CCHCCHC* dissociation into CCHC* and CHC* on Ru(0001) by optB88-vdW//rev-vdW-DF2 (remark: the same calculation in rev-vdW-DF2 missed its lab check) → activation energy from the adsorbed reactant 1.19 eV
CHCC* dissociation into CH* and C2* on Mo(321) by RPBE//rev-vdW-DF2 → activation energy from the adsorbed reactant 0.95 eV